Computed values

Ba₂CdAsP (Cmc2₁, No. 36) (wavelength: 589) was studied in HSE06 with independent particles, where its independent-particle optical dielectric constant from the HSE06 band structure equals 8.57.